- MoN<sub>3</sub>W<sub>2</sub> in Cm: GGA-PBE E<sub>form</sub> -0.16 eV atom⁻¹
- Al2ZrO5 in Cmcm: SevenNet-0 (machine-learned potential) E<sub>form</sub> -3.09 eV atom⁻¹
- In<sub>3</sub>N<sub>6</sub>Sc<sub>2</sub>Y in C2/m: r²SCAN E<sub>form</sub> -1.02 eV atom⁻¹
- Be2TeSe in Cm: GGA-PBE E<sub>form</sub> -0.56 eV atom⁻¹
- Ge<sub>4</sub>Mo<sub>2</sub>Si<sub>6</sub>W<sub>3</sub> in I4mm: PET-OMat-S (machine-learned potential) E<sub>form</sub> -0.22 eV atom⁻¹
- Cd<sub>2</sub>HgMg<sub>2</sub>SSe<sub>4</sub> in Pm: r²SCAN (remark: doubtful: it includes the strain energy of another functional's geometry) E<sub>form</sub> -0.94 eV atom⁻¹
- ordered Mg<sub>0.6</sub>Zn<sub>0.4</sub>O in C2/m: MACE-MPA-0 (machine-learned potential) E<sub>form</sub> -2.28 eV atom⁻¹
- PS<sub>3</sub>Zn in C2/m, two-dimensional (2D) nanosheet, 1 layer thick: PET-MAD-S 1.6 (machine-learned potential) (remark: doubtful: it includes the strain energy of another functional's geometry) E<sub>form</sub> -0.55 eV atom⁻¹
- AlGaInN<sub>6</sub>Sc<sub>3</sub> in Cm: LAK (remark: doubtful: it includes the strain energy of another functional's geometry) E<sub>form</sub> -1.26 eV atom⁻¹
- CHf<sub>2</sub>N<sub>4</sub>Nb<sub>2</sub>Ta in Cm: GGA-PBEsol E<sub>form</sub> -1.39 eV atom⁻¹
- PbSSe<sub>2</sub>Sn<sub>2</sub> in P3m1: LDA E<sub>form</sub> -0.46 eV atom⁻¹
- Pb2Si4C5Ge in Pm: GGA-PBE E<sub>form</sub> 0.51 eV atom⁻¹